DFT results

Calculations on CoFeSi (space group P-62m, hexagonal) with HISS yield a theoretical E_gap of 0.00 eV.
Calculations on the (001) surface of Au5Sn4 (space group I4/m) (8.1 Å film) with optB88-vdW (remark: doubtful: it includes the strain energy of another functional's geometry) yield a surface energy per unit area of 0.57 J m⁻².
Calculations on the (001) surface of Sc6Ag5Sn (space group Immm) (14.4 Å film) with r2SCAN yield a DOS near EF (about ±0.2 eV) of 0.845 states/eV per atom.
Calculations on a neutral Si vacancy (site 1 of 2) in BaSr2Mn2Si4O14 (space group C2) (46-atom cell) with PBEsol yield a total spin moment ms of the cell of 12 μ_B and a largest single-site spin moment (m_max) of 2.512 μ_B.